Calculated properties

PBEsol ΔSCF on r²SCAN+rVV10 geometries gives a surface O atom (bonded to H and Si, and to Hf of the adsorbate; level with the adsorbate-free surface's top heavy atom) beside the adsorbed product of the step O-Hf(OMe)3* → O-HfH(OMe)2* + H2C=O (earlier: Hf(OMe)4 monomer binds at O-H and loses OMe as MeOH) on hydroxylated α-cristobalite SiO2(101) (single silanols, 4.9 OH/nm²) (θ = 0.61 nm⁻²) (remark: its lab check passed, but had no case like this; the product may have lower forms) a core-level O 1s binding energy (from the vacuum level of the adsorbate-free surface, calibrated to one measured line) of 539.55 eV and a core-level O 1s binding-energy shift (relative to the substrate's own line) of 1.61 eV.